DFT results

ordered Cd0.4Zn0.6Se0.4Te0.6 in R3m by hybrid DFT (HSE06) -> calculated minimum direct band gap 1.122 eV, directionally averaged hole effective mass (harmonic mean) 0.312 m0
ilmenite-type magnesium metasilicate, +4.5% shear, axes [11-20] and [0001] by TASK -> calculated minimum direct band gap 8.944 eV; vs measured: unstrained MgSiO3 (enstatite, Pbca): band gap = 8.8 eV (300 K, normal-incidence specular reflectance)